First-principles data

With PET-MAD-S 1.6+D3(BJ) (machine-learned potential), we obtain for InGaAlBP4 (Cm) a formation energy referenced to the Cm phases of Ga2AlBP4 and In2AlBP4 of 5.030 meV per atom.